First-principles data

hexagonal TiTaAlB6 (titanium tantalum aluminum boride) in P-6m2, hexagonal by DFT-PBE => crystallographic density Dx 6.79 g cm⁻³, energy relative to competing phases 30 meV/atom, cohesive energy (E_coh) 6.62 eV atom⁻¹, total density of states (TDOS) at EF 0.18 per eV per atom
orthorhombic OsF4 (osmium fluoride) in Fdd2, orthorhombic by r2SCAN+rVV10 => crystallographic density Dx 6.98 g cm⁻³, energy relative to competing phases 93 meV/atom, cohesive energy (E_coh) 4.20 eV atom⁻¹
cubic NaTl2InF6 (sodium thallium indium fluoride) in Fm-3m, cubic by r2SCAN+rVV10 => crystallographic density Dx 6.94 g cm⁻³, energy relative to competing phases -40 meV/atom, cohesive energy (E_coh) 3.95 eV atom⁻¹
La2TiS5 in Pba2 by DFT (r2SCAN) => crystallographic density Dx 4.56 g cm⁻³, energy relative to competing phases 20 meV/atom, cohesive energy (E_coh) 5.53 eV atom⁻¹
orthorhombic CrSbF8 in Cmcm, orthorhombic by r2SCAN+U => crystallographic density Dx 3.71 g cm⁻³, energy relative to competing phases 17 meV/atom
Pt2SbSe2 in P63/mmc by DFT (r2SCAN) => crystallographic density Dx 10.61 g cm⁻³, cohesive energy (E_coh) 4.13 eV atom⁻¹, total density of states (TDOS) at EF 0.352 per eV per atom
triclinic CrRuF8 (chromium ruthenium fluoride) in P-1, triclinic by r2SCAN+rVV10 => crystallographic density Dx 4.27 g cm⁻³, energy relative to competing phases 96 meV/atom, cohesive energy (E_coh) 4.08 eV atom⁻¹
orthorhombic Ta2RhIrSn2 intermetallic in Pmmn, orthorhombic by r2SCAN+rVV10 => crystallographic density Dx 14.48 g cm⁻³, energy relative to competing phases 294 meV/atom, cohesive energy (E_coh) 6.45 eV atom⁻¹, total density of states (TDOS) at EF 0.60 per eV per atom